Computed values

At the v2-sregTM level, Co1 O6 Pb1 Ru1 [No. 149] (at 2 GPa) shows a density of states within about 0.2 eV of the Fermi level of 0.326 states/eV per atom, a spin polarisation near the Fermi level of 55.37 % and a largest spin moment on one atom of 0.923 μB.